Calculations on the scandium aluminum antimonide ScAl2Sb3 [P-6m2] with PBEsol yield a heat of formation of -0.24 eV per atom.

With LDA, we obtain for Ba2Cl4CuI2 [I4/mmm] (remark: doubtful: it includes the strain energy of another functional's geometry) a heat of formation of -1.81 eV per atom.

Calculations on NbSSe3W [P3m1] with PBE+D3(BJ) yield a heat of formation of -0.77 eV per atom.

Calculations on O10P4SbTa [Pc] with r2SCAN+D3(BJ)-ATM (remark: doubtful: it includes the strain energy of another functional's geometry) yield a heat of formation of -1.79 eV per atom.

With LDA, we obtain for Cs4SnGeCl12 [R-3m] (remark: doubtful: it includes the strain energy of another functional's geometry) a heat of formation of -1.70 eV per atom.

With PBE, we obtain for the strontium niobium gallium oxide Sr2NbGaO6 [Fm-3m] a heat of formation of -2.68 eV per atom.

With r2SCAN, we obtain for the lead ruthenium hafnium oxide PbRu2HfO6 [P4/mmm] (remark: doubtful: it includes the strain energy of another functional's geometry) a heat of formation of -1.33 eV per atom.

Calculations on ordered Mo0.5W0.5 [P4/mmm] with PBE yield a heat of formation of 0.36 eV per atom.

With PBE, we obtain for Ga4Sb2AsP [P-42m] a heat of formation of -0.22 eV per atom.

Calculations on CGeSn2 [P3m1] with PET-MAD-S 1.6 (machine-learned potential) (remark: doubtful: it includes the strain energy of another functional's geometry) yield a heat of formation of 0.69 eV per atom.

With PBE+D3(BJ), we obtain for ordered TlGeBr1.5I1.5 [Cm] (remark: doubtful: it includes the strain energy of another functional's geometry) a heat of formation of -0.77 eV per atom.

Calculations on cubic O3PbZr [Pm-3m] (started as Pmmm) with LDA (remark: doubtful: it includes the strain energy of another functional's geometry) yield a heat of formation of -2.73 eV per atom.

With LDA, we obtain for ordered Ge0.5Si0.5S2 [P-4m2] a heat of formation of -0.53 eV per atom.

With LDA, we obtain for ReSTe [P-6m2] (remark: doubtful: it includes the strain energy of another functional's geometry) a heat of formation of -0.10 eV per atom.

With PBE+U, we obtain for BaCr2F10 [Fmm2] a heat of formation of -3.07 eV per atom.

With PBE, we obtain for Sc5B2N7 [C2/m] (remark: doubtful: it includes the strain energy of another functional's geometry) a heat of formation of -1.13 eV per atom.

Calculations on AsGa3NP [P3m1] with LDA yield a heat of formation of -0.20 eV per atom.

With PBEsol, we obtain for C3Si2 [R3m] a heat of formation of 0.40 eV per atom.

With PBEsol, we obtain for AsIn3NP [P3m1] a heat of formation of 0.04 eV per atom.

Calculations on Cl5IK2PbSn [Pmmm] with PET-MAD-S 1.6+D3(BJ) (machine-learned potential) yield a heat of formation of -1.53 eV per atom.

With rev-vdW-DF2, we obtain for ordered Sn0.5Ge0.5Se [Pmc2_1] a heat of formation of -0.35 eV per atom.

With PBE, we obtain for OSeTa [Cmmm] a heat of formation of -1.47 eV per atom.

With PBE+U, we obtain for the cesium scandium manganese fluoride CsScMnF6 [Imma] a heat of formation of -3.62 eV per atom.

With r2SCAN+D3(BJ), we obtain for ordered InP0.5As0.5 [P-4m2] (remark: doubtful: it includes the strain energy of another functional's geometry) a heat of formation of -0.36 eV per atom.